Task: estimate the r2SCAN+rVV10 result for RbLiPuBr5 in C2/c, no. 15.
Answer: calculated Eg (with SOC) 0.92 eV

Q: What does HSE06 hybrid DFT give for CsPbTbCl6 in P312, no. 149 (remark: 4f levels left out)?
A: The calculated Eg (with SOC) is 4.61 eV and the calculated min. direct gap (incl. SOC) is 4.63 eV.

Q: What does r2SCAN meta-GGA give for CaIrF6 in R-3?
A: The calculated Eg (with SOC) is 0.70 eV.

Task: estimate the r2SCAN meta-GGA result for Tl2Ag2NpS4 in C2/m.
Answer: calculated Eg (with SOC) 0.62 eV

Q: What does HSE06 hybrid DFT give for Rb2TlHoF6 in I4/m, no. 87 (remark: 4f levels left out)?
A: The calculated Eg (with SOC) is 5.86 eV and the calculated min. direct gap (incl. SOC) is 5.88 eV.

Task: estimate the r2SCAN meta-GGA result for CsK2IrO4 in I4/mmm, no. 139.
Answer: calculated Eg (with SOC) 0.37 eV

Task: estimate the r2SCAN+rVV10 result for Ba6TeS4 in Cmcm, no. 63.
Answer: calculated Eg (with SOC) 0.00 eV

Task: estimate the HSE06 hybrid DFT result for PrBiO2Cl2 in P4mm, no. 99 (remark: 4f levels left out).
Answer: calculated Eg (with SOC) 3.19 eV and calculated min. direct gap (incl. SOC) 3.47 eV

Q: What does r2SCAN meta-GGA give for Cs3La3PuO8 in R-3m?
A: The calculated Eg (with SOC) is 0.97 eV.

Task: estimate the r2SCAN+rVV10 result for K2PbUS4 in P2/m, no. 10.
Answer: calculated Eg (with SOC) 0.52 eV

Q: What does r2SCAN meta-GGA give for Na2AgIrF8 in P2/m, no. 10?
A: The calculated Eg (with SOC) is 0.53 eV.

Task: estimate the r2SCAN+rVV10 result for K3BiNp2Se6 in C2/m, no. 12.
Answer: calculated Eg (with SOC) 0.79 eV

Q: What does HSE06 hybrid DFT give for PbHoCuSe3 in Pnma (remark: 4f levels left out)?
A: The calculated Eg (with SOC) is 1.65 eV and the calculated min. direct gap (incl. SOC) is 1.88 eV.

Task: estimate the r2SCAN+rVV10 result for KNpCl6 in P-31c, no. 163.
Answer: calculated Eg (with SOC) 0.79 eV

Q: What does r2SCAN+rVV10 give for Ce2SnAt2 in R-3m, no. 166?
A: The calculated Eg (with SOC) is 0.33 eV.

Q: What does r2SCAN meta-GGA give for Th3PuO8 in R-3m, no. 166?
A: The calculated Eg (with SOC) is 1.21 eV.